According to SOGGA11, Ga on the Zn site (GaZn) in CdHg2ZnTe4 (P-42m, #111) (on 1 of 4 sublattice sites) (remark: doubtful) has an energy of substitution of 0.87 eV.